DFT results

Calculations on gaseous MoO2(OiPr) (name: isopropoxodioxomolybdenum) with ωB97M-V without VV10//ωB97X-D3(BJ) (remark: not checked against measurements) yield an electronic contribution to the mean static polarizability of 12.9 Å³.
Calculations on gaseous SiH(NMe2) (name: (dimethylamido)hydridosilicon) with ωB97M-V without VV10//ωB97X-D3(BJ) (remark: not checked against measurements) yield an electronic contribution to the mean static polarizability of 10.3 Å³.
With ωB97M-V without VV10//ωB97X-D3(BJ), we obtain for gaseous PH2(SiH3) (name: (silyl)phosphine) (remark: not checked against measurements) an electronic contribution to the mean static polarizability of 8.76 Å³.
Calculations on gaseous Ga(GeH3)Cl2 (name: dichloro(germyl)gallium) with ωB97M-V without VV10//ωB97X-D3(BJ) (remark: not checked against measurements) yield an electronic contribution to the mean static polarizability of 13.8 Å³.
Calculations on gaseous SnCl3(OPh) (name: trichloro(phenoxo)tin) with ωB97M-V without VV10//ωB97X-D3(BJ) (remark: not checked against measurements) yield an electronic contribution to the mean static polarizability of 22.4 Å³.
Calculations on gaseous TeO2F2 (name: difluorodioxotellurium) with ωB97M-V without VV10//ωB97X-D3(BJ) (remark: not checked against measurements) yield an electronic contribution to the mean static polarizability of 6.46 Å³.
With ωB97M-V without VV10//ωB97X-D3(BJ), we obtain for gaseous WF2Cl (name: chlorodifluorotungsten) (remark: not checked against measurements) an electronic contribution to the mean static polarizability of 7.91 Å³.
With ωB97M-V without VV10//ωB97X-D3(BJ), we obtain for gaseous Mo(CO)2 (name: dicarbonylmolybdenum) (remark: not checked against measurements; a ground state's spin is unsure) an electronic contribution to the mean static polarizability of 12.5 Å³.
Calculations on gaseous IrCp(C2Me2) (name: (2-butyne)(cyclopentadienyl)iridium) with ωB97M-V without VV10//ωB97X-D3(BJ) (remark: not checked against measurements) yield an electronic contribution to the mean static polarizability of 20.5 Å³.
Calculations on gaseous TeBr2 (name: tellurium dibromide) with ωB97M-V without VV10//ωB97X-D3(BJ) (remark: not checked against measurements) yield an electronic contribution to the mean static polarizability of 12.7 Å³.
Calculations on gaseous FeF(CO)4 (name: tetracarbonylfluoroiron) with ωB97M-V without VV10//ωB97X-D3(BJ) (remark: not checked against measurements) yield an electronic contribution to the mean static polarizability of 12.9 Å³.
With ωB97M-V without VV10//ωB97X-D3(BJ), we obtain for gaseous P(OH)3 (name: trihydroxyphosphine) (remark: not checked against measurements) an electronic contribution to the mean static polarizability of 5.99 Å³.
Calculations on gaseous RhCp (name: (cyclopentadienyl)rhodium) with ωB97M-V without VV10//ωB97X-D3(BJ) (remark: not checked against measurements) yield an electronic contribution to the mean static polarizability of 12.7 Å³.
With ωB97M-V without VV10//ωB97X-D3(BJ), we obtain for gaseous CoCl(CO)2 (name: dicarbonylchlorocobalt) (remark: not checked against measurements) an electronic contribution to the mean static polarizability of 10.8 Å³.
Calculations on gaseous WCl5(NHMe2) (name: pentachloro(dimethylamine)tungsten) with ωB97M-V without VV10//ωB97X-D3(BJ) (remark: not checked against measurements) yield an electronic contribution to the mean static polarizability of 23.2 Å³.
With ωB97M-V without VV10//ωB97X-D3(BJ), we obtain for gaseous SbCl2 (name: antimony dichloride) (remark: not checked against measurements) an electronic contribution to the mean static polarizability of 10.4 Å³.